* Ru(0001) with one top-layer Ru atom replaced by W: rev-vdW-DF2 W z-coordinate relative to the top atoms of the clean slab (positive towards vacuum) 0.02 Å, off-site displacement of W 0.02 Å, shortest W–Ru distance 2.59 Å, net charge on tungsten (Bader partitioning) 0.67 e, maximum atomic displacement d_max in the host 0.03 Å
* Al/Ru-terminated RuAl(110) with one Al atom 2.1 Å below the surface replaced by W: rev-vdW-DF2 W z-coordinate relative to the top atoms of the clean slab (positive towards vacuum) -2.04 Å, off-site displacement of W 0.08 Å, shortest W–Ru distance 2.56 Å, shortest W–Al distance 2.99 Å, net charge on tungsten (Bader partitioning) 0.82 e, maximum atomic displacement d_max in the host 0.07 Å
* Co/Si-terminated CoSi(100) with one Co atom 0.1 Å below the surface replaced by W: rev-vdW-DF2 W z-coordinate relative to the top atoms of the clean slab (positive towards vacuum) 0.32 Å, off-site displacement of W 0.38 Å, shortest W–Si distance 2.43 Å, shortest W–Co distance 2.84 Å, net charge on tungsten (Bader partitioning) -0.02 e, maximum atomic displacement d_max in the host 0.13 Å